DFT results

| Compound | Symmetry | Theory | Ag 4d PDOS per atom integrated over occupied states | Normalized first moment of the occupied Ag 4d projected density of states about E_F [eV] | Au 5d PDOS per atom integrated over occupied states | Normalized first moment of the occupied Au 5d projected density of states about E_F [eV] |
|---|---|---|---|---|---|---|
| MgAg3Au | Cmcm | DFT (r2SCAN) | 9.9 | -4.97 | 9.8 | -4.76 |